monoclinic SrYAgS3 (space group P21/m, #11) | DFT (r2SCAN) | number of 4d electrons per silver atom in filled states 9.8 | band center ε_4d − E_VBM of occupied Ag states -3.97 eV | number of 4d electrons per yttrium atom in filled states 1.8 | number of 3p electrons per sulfur atom in filled states 5.0 | band center ε_3p − E_VBM of occupied S states -2.47 eV
hexagonal Zr5Sn3B (space group P63/mcm, #193) | DFT (r2SCAN) | number of 4d electrons per zirconium atom in filled states 3.1 | zirconium 4d band centre (filled states only, Fermi level at zero) -1.87 eV | number of 5s electrons per tin atom in filled states 1.3 | tin 5s band centre (filled states only, Fermi level at zero) -7.81 eV | number of 5p electrons per tin atom in filled states 3.0 | tin 5p band centre (filled states only, Fermi level at zero) -2.60 eV
trigonal Ra6Ru3O12Cl2 (space group P-3m1, #164) | DFT (r2SCAN) | number of 4d electrons per ruthenium atom in filled states 5.7 | band center ε_4d − E_VBM of occupied Ru states -4.38 eV | number of 2p electrons per oxygen atom in filled states 5.1 | band center ε_2p − E_VBM of occupied O states -3.36 eV | number of 3p electrons per chlorine atom in filled states 5.8 | band center ε_3p − E_VBM of occupied Cl states -3.71 eV
monoclinic BaAsF (space group C2/m, #12) | r²SCAN+rVV10 | number of 2p electrons per fluorine atom in filled states 5.7 | fluorine 2p band centre (filled states only, Fermi level at zero) -6.31 eV
HfMo2Mn9 (space group Cm) | DFT (r2SCAN) | number of 5d electrons per hafnium atom in filled states 3.2 | hafnium 5d band centre (filled states only, Fermi level at zero) -2.18 eV | number of 4d electrons per molybdenum atom in filled states 5.4 | molybdenum 4d band centre (filled states only, Fermi level at zero) -2.15 eV | number of 3d electrons per manganese atom in filled states 5.7 | manganese 3d band centre (filled states only, Fermi level at zero) -2.79 eV
Eu2AlH7 (space group C2/c) | DFT (r2SCAN) | number of 1s electrons per hydrogen atom in filled states 1.1 | band center ε_1s − E_VBM of occupied H states -4.95 eV
monoclinic C13H14N2O4S2 (space group P21, #4) | r²SCAN+rVV10 | number of 2p electrons per carbon atom in filled states 2.9 | band center ε_2p − E_VBM of occupied C states -4.07 eV | number of 1s electrons per hydrogen atom in filled states 0.6 | band center ε_1s − E_VBM of occupied H states -5.55 eV | number of 2p electrons per oxygen atom in filled states 4.8 | band center ε_2p − E_VBM of occupied O states -3.03 eV
La6TeBr8 (space group R-3) | r²SCAN+rVV10 | number of 5p electrons per tellurium atom in filled states 4.2 | tellurium 5p band centre (filled states only, Fermi level at zero) -4.20 eV | number of 4p electrons per bromine atom in filled states 5.2 | bromine 4p band centre (filled states only, Fermi level at zero) -5.52 eV
triclinic CoCr3(PO4)6 (space group P1, #1) | r²SCAN+U | number of 3d electrons per cobalt atom in filled states 6.7 | cobalt 3d band centre (filled states only, Fermi level at zero) -5.03 eV | number of 3d electrons per chromium atom in filled states 3.9 | chromium 3d band centre (filled states only, Fermi level at zero) -3.80 eV | number of 3p electrons per phosphorus atom in filled states 1.0 | phosphorus 3p band centre (filled states only, Fermi level at zero) -5.38 eV
triclinic Li(H2SO4)3(HSO4) (space group P1, #1) | r²SCAN+rVV10 | number of 1s electrons per hydrogen atom in filled states 0.4 | band center ε_1s − E_VBM of occupied H states -8.33 eV | number of 3p electrons per sulfur atom in filled states 1.3 | band center ε_3p − E_VBM of occupied S states -6.44 eV | number of 2p electrons per oxygen atom in filled states 4.9 | band center ε_2p − E_VBM of occupied O states -3.07 eV
hexagonal NiPt3 (space group P-6m2, #187) | DFT (r2SCAN) | number of 3d electrons per nickel atom in filled states 8.6 | nickel 3d band centre (filled states only, Fermi level at zero) -2.27 eV | number of 5d electrons per platinum atom in filled states 9.0 | platinum 5d band centre (filled states only, Fermi level at zero) -3.46 eV
orthorhombic YFe6Zn6 (space group Immm, #71) | DFT (r2SCAN) | number of 4d electrons per yttrium atom in filled states 2.6 | yttrium 4d band centre (filled states only, Fermi level at zero) -2.32 eV | number of 3d electrons per iron atom in filled states 6.8 | iron 3d band centre (filled states only, Fermi level at zero) -2.49 eV | number of 3d electrons per zinc atom in filled states 10 | zinc 3d band centre (filled states only, Fermi level at zero) -7.34 eV
monoclinic Th6Si2PTe3 (space group C2/m, #12) | r²SCAN+rVV10 | number of 3p electrons per phosphorus atom in filled states 3.5 | phosphorus 3p band centre (filled states only, Fermi level at zero) -3.55 eV | number of 5s electrons per tellurium atom in filled states 1.6 | tellurium 5s band centre (filled states only, Fermi level at zero) -12.31 eV | number of 5p electrons per tellurium atom in filled states 4.3 | tellurium 5p band centre (filled states only, Fermi level at zero) -4.07 eV
AgSbSe2 (space group Cm) | r²SCAN+rVV10 | number of 4d electrons per silver atom in filled states 9.9 | silver 4d band centre (filled states only, Fermi level at zero) -3.59 eV | number of 5s electrons per antimony atom in filled states 1.8 | antimony 5s band centre (filled states only, Fermi level at zero) -9.19 eV | number of 5p electrons per antimony atom in filled states 2.6 | number of 4p electrons per selenium atom in filled states 4.6
hexagonal PdZn2In (space group P63/mmc, #194) | DFT (r2SCAN) | number of 5p electrons per indium atom in filled states 2.7 | indium 5p band centre (filled states only, Fermi level at zero) -3.46 eV
orthorhombic ScVAs (space group Pnma, #62) | DFT (r2SCAN) | number of 4p electrons per arsenic atom in filled states 3.9 | arsenic 4p band centre (filled states only, Fermi level at zero) -4.09 eV